Calculated properties

6-cation-layer rutile (P42/mnm) TiO2(110) slab in vacuum, La,F co-doped 2×1 cell, 1 La on Ti and 1 F on O per 38 Å² cell, bare, dopants in the middle layers by r²SCAN+rVV10 (remark: not checked against measurements) → shortest interatomic distance between La and F 2.92 Å, average change in bond vectors far from the dopants 0.05 Å
Si(100)-(2×1) with the dangling bond of each dimer atom saturated by H, those unreacted Si-H bonds that were held in place (5 per cell) around the step Si-H* + Si(nPr)Cl3 → Si-Si(nPr)Cl2* + HCl, cell area 1.2 nm² by finite-field PBEsol (remark: not checked against measurements; each bond is taken as a local mode) → total stretching-mode intensity IIR before the reaction step (surface-normal field) 68 km/mol